When TiZrO4 in R-3m is calculated with MACE-MPA-0+D3(BJ) (machine-learned potential), the formation energy per atom is -3.24 eV/atom. In experiments on TiZrO4 (Pbcn), the formation enthalpy is -2024.1 kJ/mol (298 K).
We ran r2SCAN meta-GGA on B₂PSb in #160 (8 GPa) and found that its calculated lowest direct band-gap energy E_dir is 1.950 eV.